With r2SCAN+U, we obtain for SrV2O5 (C2/c) (remark: the magnetic order is undecided) a magnetic moment per atom of 0.25 μ_B/atom.

Calculations on monoclinic LaCBr (C2/m, #12) with r2SCAN+rVV10 yield a magnetic moment per atom of 0.00 μ_B/atom.